DFT results

Calculations on tetragonal PdPb2 [I4/mcm] ((001) biaxial strain, ε∥ = +4.5%, ε⊥ = 0) with DFT-r2SCAN yield a density of states within about 0.2 eV of the Fermi level of 0.540 states/eV per atom, an energy relative to the unstrained cell of 43.52 meV/atom and a mean in-plane stress, positive in tension of 5.784 GPa.
Calculations on L12 TaCo3 [Pm-3m] (at 3 GPa) with DFT-PBE yield a density of states within about 0.2 eV of the Fermi level of 0.972 states/eV per atom and a mean Fermi velocity of 2.491 10⁵ m/s.
Calculations on trigonal Ti2MoN3 [P-3m1] (under an applied pressure of 10 GPa) with SCAN yield a density of states within about 0.2 eV of the Fermi level of 0.477 states/eV per atom.
Calculations on orthorhombic NiRh2 [Immm] with DFT-PBE yield a density of states within about 0.2 eV of the Fermi level of 1.669 states/eV per atom and a mean Fermi velocity of 2.758 10⁵ m/s.
Calculations on hexagonal FeTaSe4 [P-6m2] with rev-vdW-DF2 yield a density of states within about 0.2 eV of the Fermi level of 0.712 states/eV per atom, a spin polarisation near the Fermi level of -16.42 % and a largest spin moment on one atom of 1.568 μB.
With DFT-r2SCAN, we obtain for Nb2CN [Imm2] a density of states within about 0.2 eV of the Fermi level of 0.500 states/eV per atom and a mean Fermi velocity of 3.516 10⁵ m/s.
With PBE+D3(BJ), we obtain for WMoC2O2 [Cm] (-1% uniaxial strain along [010]) a density of states within about 0.2 eV of the Fermi level of 0.285 states/eV per atom, an energy relative to the unstrained cell of 1.660 meV/atom and a uniaxial stress, positive in tension of -4.523 GPa.
Calculations on PtCoO2 delafossite with SCAN (remark: doubtful) yield a density of states within about 0.2 eV of the Fermi level of 0.137 states/eV per atom.